Calculated properties

- InCuZr (F4̄3m, no. 216), constrained to the ZrAuIn lattice: GAM (remark: without LO-TO splitting) highest zone-center phonon 172 cm⁻¹
- Mg2Zn3O5 (Cm), on the lattice of Cd2Zn3O5: PBEsol (remark: without LO-TO splitting) highest zone-center phonon 500 cm⁻¹
- Al₃NiCoRu (P4mm, no. 99), +1% equibiaxial strain in (001): PBEsol (remark: doubtful) Drude plasma energy (along c) 3.422 eV
- PtVHf₂ (P4/mmm, no. 123): r2SCAN lattice constant a 3.290 Å, lattice constant c 6.534 Å, density 14.16 g/cm³, mean distance to the nearest neighbour 2.834 Å
- RuTi₂Ta (P4/mmm, no. 123): WC+SOC calculated band gap 0.00 eV
- TiClI3 (P63mc), at 3 GPa: HSE06+D3 lattice constant a 7.906 Å, lattice constant c 6.300 Å, density 4.519 g/cm³, mean distance to the nearest neighbour 2.365 Å, shortest distance from Cl to its first shell of neighbours 2.162 Å, longest distance from Cl to its first shell of neighbours 2.162 Å
- InTlCa₂Br₅Cl (P1, no. 1): PBEsol electron effective mass 0.88 electron masses
- GaIn₂N₃ (P3̄m1, no. 164), uniaxial strain ε = -1.5% along [0001]: r2SCAN lowest optical phonon at the zone centre (negative if imaginary) 87.64 cm⁻¹, mean lattice thermal conductivity at 300 K 4.868 W/(m K), lattice thermal conductivity across the c axis at 300 K 4.632 W/(m K), lattice thermal conductivity along the c axis at 300 K 5.340 W/(m K), mean lattice thermal conductivity at 300 K with a single isotope of each element 4.875 W/(m K)